{"compound": "Nd2Ti2O5S2", "space_group": "I4/mmm", "method": "DFT-HSE06", "ΔH_f [eV atom⁻¹]": -3.1}
{"compound": "RaInPbH", "space_group": "Pmn2_1", "method": "r2SCAN+rVV10", "ΔH_f [eV atom⁻¹]": -0.5}